## tetragonal yttrium zirconium nitride YZr2N3 (space group I4/mmm, no. 139)
hybrid DFT (HSE06) results
atomic volume: 12.6 Å3/atom